[TASK] H interstitial near the interface between HfO₂ and In-terminated InAs(001), 6.2 Å into the InAs from interface 1, the upper cation-terminated (001) face of InAs against HfO2, bonded to 1 As at charge +1, bonded to 1 In at charge -1 (remark: one site in one model; a metastable level in HSE06; its depth differs with its charge; the same calculation in HSE06 missed its lab check): Fermi level position above the InAs VBM where the stable charge state changes between 0 and -1 = 0.37 eV
[r²SCAN] V_As defect in the vicinity of the interface between Al₂O₃ and the In-terminated (001) surface of InAs, 2.0 Å from interface 1 toward the InAs bulk, top cation-terminated (001) InAs/Al₂O₃ boundary, bonds to 4 In (remark: one site in one model; one charge is only metastable; includes a wider rearrangement of the stack; the defect moves or rebonds away from this site; not converged with the cell's size; the same calculation in HSE06 missed its lab check): Fermi level position above the InAs VBM where the stable charge state changes between -1 and -3 = 1.24 eV